First-principles data

| Formula | Space group | Functional | Result |
|---|---|---|---|
| Be₂GaPN₄(010) surface | Pc | r²SCAN | ionization potential (IP) 5.81 eV |
| Heusler Ni₂ZnGe | - | r²SCAN | D_calc 8.99 g cm⁻³; energy above the convex hull of competing phases 49 meV atom⁻¹; atomization energy per atom 3.86 eV per atom; density of states at the Fermi level 0.44 per eV per atom |